formula  system  functional  remark  result
the reaction N2O* → N2* + O* on Mo(110) precovered with 10.7 CO per nm²  1.12 nm² cell  optB88-vdW//rev-vdW-DF2  the same calculation in rev-vdW-DF2 missed its lab check on clean surfaces' barriers; the layer rearranges into a higher form than its reference, and a lower one may exist  reverse activation barrier from the separately adsorbed products 2.62 eV
reaction Al(CH3)3* → Al(CH3)2* + CH3* on Al-terminated Al3Ta(110) precovered with 8.6 CH3O per nm²  simulation cell of 1.4 nm² in the surface plane  rev-vdW-DF2  this method missed its lab check on clean surfaces' barriers; the surface itself rearranges; the layer rearranges into a higher form than its reference, and a lower one may exist; an adsorbed state may be short-lived; the layer has a lower arrangement that the search missed; the saddle has no imaginary mode on a rigid slab; getting through the layer probably has a higher barrier  reverse activation barrier from the separately adsorbed products 1.95 eV
reaction Si2H6* → 2 SiH3* on Si-terminated NbSi2(10-12) precovered with 7.8 CH3O per nm²  simulation cell of 1.53 nm² in the surface plane  r2SCAN+rVV10//rev-vdW-DF2  the same calculation in rev-vdW-DF2 missed its lab check on clean surfaces' barriers; the surface itself rearranges; the layer rearranges into a higher form than its reference, and a lower one may exist; the barrier may be too low, as DFT didn't follow the whole path  reverse activation barrier from the separately adsorbed products 2.85 eV
Langmuir–Hinshelwood step CH3OH* + O* → CH3O* + OH* on the (10-15) surface of Ru precovered with 8.9 O per nm²  simulation cell of 1.35 nm² in the surface plane  rev-vdW-DF2  this method missed its lab check on clean surfaces' barriers; the layer rearranges into a higher form than its reference, and a lower one may exist; the search may have missed a lower arrangement of the layer; the top lies below the separated reactants or products  reverse activation barrier from the separately adsorbed products 0.23 eV; ΔΔE_TS (covered − clean, each vs. gas phase) 0.65 eV
the reaction CH3CH2OH* → CH2CH2OH* + H* on Rh(111) precovered with 3.0 CH2CHCH2 per nm²  1.01 nm² cell  RPBE//rev-vdW-DF2  -  reverse activation barrier from the separately adsorbed products 0.73 eV
surface reaction SiH2Cl2_ad → SiHCl2_ad + H_ad on Si-terminated NiSi2(111) in the presence of 8.7 coadsorbed Cl per nm²  simulation cell of 1.15 nm² in the surface plane  optB88-vdW//rev-vdW-DF2  the same calculation in rev-vdW-DF2 missed its lab check on clean surfaces' barriers; the surface itself rearranges; an adsorbed state may be short-lived  reverse activation barrier from the separately adsorbed products 1.06 eV
the reaction IrCl* → Ir* + Cl* on Al/Ir-terminated IrAl(110) precovered with 6.8 Al(CH3) per nm²  1.02 nm² cell  RPBE//rev-vdW-DF2  the layer rearranges into a higher form than its reference, and a lower one may exist; an adsorbed state may be short-lived; only an estimate, as no saddle converged; the top lies below the separated reactants or products  reverse activation barrier from the separately adsorbed products -0.27 eV
AlH(CH3)2* dissociation to Al(CH3)2* and H* on the Al/Sc-terminated Al3Sc(111) surface at a preadsorbed I coverage of 5.2 nm⁻²  simulation cell of 1.16 nm² in the surface plane  rev-vdW-DF2  this method missed its lab check on clean surfaces' barriers; the layer rearranges into a higher form than its reference, and a lower one may exist  reverse activation barrier from the separately adsorbed products 0.39 eV
dissociation of adsorbed CH3CH2OH into adsorbed CH2CH2OH and H on the Ir(111) surface precovered with 1.9 MeCp ligands per nm²  simulation cell of 1.61 nm² in the surface plane  RPBE//rev-vdW-DF2  -  reverse activation barrier from the separately adsorbed products 0.96 eV
surface reaction SiH2I2* → SiH2I* + I* on CoSi (100), Co/Si-terminated, carrying 1.9 EtCp per nm² beforehand  simulation cell of 1.56 nm² in the surface plane  r2SCAN+rVV10//rev-vdW-DF2  the same calculation in rev-vdW-DF2 missed its lab check on clean surfaces' barriers; the barrier may be too low, as DFT didn't follow the whole path; the slab's lower magnetic state isn't used  reverse activation barrier from the separately adsorbed products 1.73 eV; energy of the activated complex relative to the reactant in the gas phase -1.74 eV
Si3H8* → SiH3SiH2SiH2* + H* reaction on PF3-precovered (3.1 PF3/nm²) RuSi(110) of CsCl type with Ru/Si termination  simulation cell of 0.97 nm² in the surface plane  RPBE//rev-vdW-DF2  an adsorbate has partly split  reverse activation barrier from the separately adsorbed products 0.26 eV
the reaction SiH2Cl2* → SiHCl2* + H* on Si-terminated Mo3Si(110) precovered with 3.7 PF3 per nm²  1.35 nm² cell  optB88-vdW//rev-vdW-DF2  the same calculation in rev-vdW-DF2 missed its lab check on clean surfaces' barriers; the layer rearranges into a higher form than its reference, and a lower one may exist  reverse activation barrier from the separately adsorbed products 0.36 eV; energy of the activated complex relative to the reactant in the gas phase -0.55 eV; ΔΔE_TS (covered − clean, each vs. gas phase) 0.74 eV
the reaction Si3H8* → SiH3SiH2SiH2* + H* on Si-terminated MnP-type RhSi(011) (axes b < a < c) precovered with 4.4 CH2CHCH2 per nm²  1.58 nm² cell  r2SCAN+rVV10//rev-vdW-DF2  the same calculation in rev-vdW-DF2 missed its lab check on clean surfaces' barriers; a bond is so stretched that an adsorbate may be little more than its pieces; the layer rearranges into a higher form than its reference, and a lower one may exist  reverse activation barrier from the separately adsorbed products 3.26 eV
the reaction AlH(CH3)2* → Al(CH3)2* + H* on Al-terminated θ-CuAl2(001) precovered with 6.8 I per nm²  1.46 nm² cell  rev-vdW-DF2  this method missed its lab check on clean surfaces' barriers; the surface itself rearranges; the layer rearranges into a higher form than its reference, and a lower one may exist  reverse activation barrier from the separately adsorbed products 1.04 eV
surface reaction AlH(CH3)2_ad → Al(CH3)2_ad + H_ad on Al-terminated Al3Ti(110) in the presence of 15.0 coadsorbed F per nm²  simulation cell of 1.4 nm² in the surface plane  RPBE//rev-vdW-DF2  the surface itself rearranges; the layer has a lower arrangement that the search missed; the saddle has no imaginary mode on a rigid slab; may include a further rebuilding of the surface  reverse activation barrier from the separately adsorbed products 1.77 eV
reaction CO2* → CO* + O* on Al/Co-terminated CoAl(110) precovered with 6.6 CO per nm²  simulation cell of 0.91 nm² in the surface plane  r2SCAN+rVV10//rev-vdW-DF2  the same calculation in rev-vdW-DF2 missed its lab check on clean surfaces' barriers; the energy of spin polarization is rev-vdW-DF2's; the layer rearranges into a higher form than its reference, and a lower one may exist; the slab's lower magnetic state isn't used  reverse activation barrier from the separately adsorbed products 1.80 eV
SiH4(a) → SiH3(a) + H(a) on Si-terminated t-WSi2(112) predosed to a coverage of 18.5 W atoms/nm²  simulation cell of 1.24 nm² in the surface plane  optB88-vdW//rev-vdW-DF2  the same calculation in rev-vdW-DF2 missed its lab check on clean surfaces' barriers; an adsorbed state may be short-lived; the surface itself rearranges; the layer rearranges into a higher form than its reference, and a lower one may exist; the layer is metastable; only an estimate, as no saddle converged  reverse activation barrier from the separately adsorbed products 1.43 eV
the reaction Si2H6* → 2 SiH3* on Si-terminated tetragonal MoSi2(112) precovered with 3.6 (Cp) per nm²  1.65 nm² cell  optB88-vdW//rev-vdW-DF2  the same calculation in rev-vdW-DF2 missed its lab check on clean surfaces' barriers; the layer rearranges into a higher form than its reference, and a lower one may exist; the barrier may be too high, as the path starts above the reactants' lowest state; the search may have missed a lower arrangement of the layer  reverse activation barrier from the separately adsorbed products 1.68 eV
F loss from TaF5* to give TaF4* and F* on the Si-terminated (10-12) facet of TaSi2 already carrying 15.7 Si adatoms per nm²  simulation cell of 1.53 nm² in the surface plane  RPBE//rev-vdW-DF2  the surface itself rearranges; the layer rearranges into a lower form than its reference; the layer has a lower arrangement that the search missed; the layer is metastable  reverse activation barrier from the separately adsorbed products 0.27 eV
reaction SiH3CH3* → SiH2CH3* + H* on Si-terminated IrSi(011) (axes b < a < c) precovered with 8.9 CH3 per nm²  simulation cell of 1.57 nm² in the surface plane  rev-vdW-DF2  this method missed its lab check on clean surfaces' barriers; the layer has a lower arrangement that the search missed; counts from the reactant's rearranged layer; the top may be too high, as its layer is in a higher form than the reactant's  reverse activation barrier from the separately adsorbed products 2.97 eV; energy of the activated complex relative to the reactant in the gas phase 1.81 eV
Si2H6* dissociation to SiH3SiH2* + H* on the (111) face of Si-terminated CoSi2 carrying 0.7 diisopropyl-diazabutadiene per nm²  1.49 nm² cell, iPr-dad: 1,4-diisopropyl-1,4-diazabutadiene  RPBE//rev-vdW-DF2  -  reverse activation barrier from the separately adsorbed products 1.47 eV; energy of the activated complex relative to the reactant in the gas phase 0.82 eV
Si3H8* → SiH3SiHSiH3* + H* on Ni/Si-terminated NiSi(111) with 1.9 acac per nm²  1.54 nm² cell, acac: acetylacetonate  r2SCAN+rVV10//rev-vdW-DF2  the same calculation in rev-vdW-DF2 missed its lab check on clean surfaces' barriers; the top lies below the separated reactants or products  reverse activation barrier from the separately adsorbed products 1.37 eV
the reaction Si3H8* → SiH3SiHSiH3* + H* on Ni-terminated δ-Ni2Si(100) (axes b < a < c) precovered with 2.9 CH2CHCH2 per nm²  1.05 nm² cell  optB88-vdW//rev-vdW-DF2  the same calculation in rev-vdW-DF2 missed its lab check on clean surfaces' barriers; the layer rearranges into a higher form than its reference, and a lower one may exist; an adsorbate has partly split; an adsorbed state may be short-lived  reverse activation barrier from the separately adsorbed products 0.33 eV
the reaction Si2H6* → SiH3SiH2* + H* on Si-terminated PtSi(011) (axes b < a < c) precovered with 15.8 Si per nm²  1.58 nm² cell  optB88-vdW//rev-vdW-DF2  the same calculation in rev-vdW-DF2 missed its lab check on clean surfaces' barriers; the surface itself rearranges; the layer rearranges into a lower form than its reference; an adsorbed state may be short-lived; the search may have missed a lower arrangement of the layer  reverse activation barrier from the separately adsorbed products 2.28 eV
AlH(CH3)2* → Al(CH3)2* + H* on Al/Ni-terminated NiAl(110) with 2.4 acac per nm²  1.64 nm² cell, acac: acetylacetonate  rev-vdW-DF2  this method missed its lab check on clean surfaces' barriers; the layer rearranges into a lower form than its reference  reverse activation barrier from the separately adsorbed products 0.57 eV
the reaction SiH3CH3* → CH3* + SiH3* on Si-terminated C54-TiSi2(111) precovered with 5.9 I per nm²  1.36 nm² cell  optB88-vdW//rev-vdW-DF2  the same calculation in rev-vdW-DF2 missed its lab check on clean surfaces' barriers; the surface itself rearranges; the layer has a lower arrangement that the search missed; DFT didn't follow the whole path  reverse activation barrier from the separately adsorbed products 1.53 eV